Calculated properties

We ran r2SCAN+rVV10 on trigonal WMo$_{2}$Te$_{4}$Se$_{2}$ (P3m1) and found that its states at Fermi level with spin-orbit coupling is 0.014 per eV per atom.
When tetragonal ordered BaZn$_{2}$Sn$_{1.5}$Ge$_{0.5}$ (P$\bar{4}$m2) is calculated with DFT (r2SCAN), the states at Fermi level with spin-orbit coupling is 0.27 per eV per atom.
When tetragonal Ti$_{2}$MnNiPt$_{2}$Al$_{2}$ (P$\bar{4}$m2) is calculated with DFT (r2SCAN), the states at Fermi level with spin-orbit coupling is 0.41 per eV per atom and the cohesive energy with spin-orbit coupling is 5.10 eV/atom.
We ran r2SCAN+rVV10 on hexagonal TaSe$_{2}$ (tantalum selenide) (P6$_{3}$mc) and found that its states at Fermi level with spin-orbit coupling is 0.56 per eV per atom.
We ran DFT (r2SCAN) on ScMgIrCu (F-43m) and found that its states at Fermi level with spin-orbit coupling is 0.45 per eV per atom and its cohesive energy with spin-orbit coupling is 4.51 eV/atom.
We ran DFT (r2SCAN) on TaFe5 (Cmmm) and found that its states at Fermi level with spin-orbit coupling is 0.51 per eV per atom and its cohesive energy with spin-orbit coupling is 5.09 eV/atom.
We ran DFT (r2SCAN) on monoclinic intermetallic BaPt$_{2}$Zn$_{3}$ (C2/m) and found that its states at Fermi level with spin-orbit coupling is 0.36 per eV per atom.
We ran DFT (r2SCAN) on orthorhombic intermetallic Ca$_{3}$IrAg$_{2}$ (Cmmm) and found that its states at Fermi level with spin-orbit coupling is 0.37 per eV per atom.
When tetragonal intermetallic YMgAu$_{2}$ (P4/mmm) is calculated with DFT (r2SCAN), the states at Fermi level with spin-orbit coupling is 0.45 per eV per atom.
When monoclinic intermetallic Zr$_{2}$IrAl (P2$_{1}$/m) is calculated with DFT (r2SCAN), the states at Fermi level with spin-orbit coupling is 0.73 per eV per atom and the cohesive energy with spin-orbit coupling is 6.05 eV/atom.
When La3Ni2Au4 (C2/m) is calculated with DFT (r2SCAN), the states at Fermi level with spin-orbit coupling is 0.71 per eV per atom.
When Hf5Ge2Si2 (Cmce) is calculated with DFT (r2SCAN), the states at Fermi level with spin-orbit coupling is 0.58 per eV per atom.
We ran DFT (r2SCAN) on CaIrGa5 (P4/mmm) and found that its states at Fermi level with spin-orbit coupling is 0.29 per eV per atom.
When orthorhombic intermetallic La$_{2}$PtCu$_{3}$ (Fmmm) is calculated with DFT (r2SCAN), the states at Fermi level with spin-orbit coupling is 0.76 per eV per atom and the cohesive energy with spin-orbit coupling is 4.59 eV/atom.
We ran r2SCAN+rVV10 on rhombohedral TiTe$_{2}$ (titanium telluride) (R$\bar{3}$m) and found that its states at Fermi level with spin-orbit coupling is 0.43 per eV per atom.
We ran DFT (r2SCAN) on rhombohedral intermetallic Ca$_{2}$Ir$_{3}$Al (R$\bar{3}$m) and found that its states at Fermi level with spin-orbit coupling is 0.83 per eV per atom and its cohesive energy with spin-orbit coupling is 5.13 eV/atom.